Computed values

With PBEsol on HSE06 geometries, we obtain for Os<sub>i</sub> in diamond cubic elemental silicon in Fd-3m, No. 227 (charge -1, spin 1/2, about D2d symmetry, nucleus: Si with 4 Si at 2.35 to 2.36 Å, 4.49 Å from the atom with the most spin, mean of 8 alike) (remark: the isotropic part lacks core polarization) an isotropic ²⁹Si hyperfine coupling a of -18.1 MHz and an axial ²⁹Si hyperfine coupling b (A∥ = a + 2b) of -1.05 MHz.